First-principles data

crystal, space group, system, functional, calculated smallest direct gap [eV]
ordered Zr0.75Hf0.25O2, Pmm2, +3% uniaxial strain along [001], HSE06@PBE, 6.333